Computed values

Task: estimate the r²SCAN result for a (10-14)-oriented surface of Sr2NBr (strontium nitride bromide) in R-3m, No. 166 (top layer Sr, then NBr).
Answer: calculated surface gap 1.88 eV

Task: estimate the r²SCAN result for the (001) surface of SrRh2O4 in Pmmn (ending in half a plane of Rh over Sr).
Answer: calculated surface gap 0.00 eV

Q: What does r²SCAN give for the (11-20) surface of VS in P63/mmc (ending in S over V)?
A: The calculated surface gap is 0.64 eV.

Q: What does r²SCAN give for a (102)-oriented surface of berthierite (FeSb2S4) (top layer Sb, then S)?
A: The calculated surface gap is 0.22 eV.

Task: estimate the r2SCAN+rVV10 result for the (11-20) surface of Zn2TeSe in P3m1 (ending in Zn2TeSe over Zn2TeSe).
Answer: calculated surface gap 1.00 eV

Task: estimate the r2SCAN+U+rVV10 result for the (10-11) surface of Rb3V2Br9 in P63/mmc (ending in Br over Rb).
Answer: calculated surface gap 0.79 eV

Task: estimate the r2SCAN+U result for the Rb2CrF5(001) surface in Pnma, No. 62 (top layer Rb, then F).
Answer: calculated surface gap 3.97 eV

Task: estimate the r²SCAN result for the Sr3ZnO4(201) surface in Cmmm, No. 65 (top layer O, then Sr3ZnO2).
Answer: calculated surface gap 2.06 eV

Task: estimate the r²SCAN result for the Sr2PdO3(001) surface in Immm, No. 71 (top layer O, then Sr).
Answer: calculated surface gap 0.58 eV

Q: What does r²SCAN give for the MgAu2F8(010) surface in P2_1/c, No. 14 (top layer F, then AuF2 (out of AuF3), F (out of AuF3) and Mg)?
A: The calculated surface gap is 2.57 eV.

Q: What does r2SCAN+U give for the Na2Ni(SeO4)2·2H2O(01-2) surface in P-1, No. 2 (top layer H, then H, 2 O and Na)?
A: The calculated surface gap is 3.89 eV.

Task: estimate the r2SCAN+rVV10 result for the (11-1) surface of C8H8Br2CoN2S2 in C2/c (ending in H over H and C).
Answer: calculated surface gap 1.50 eV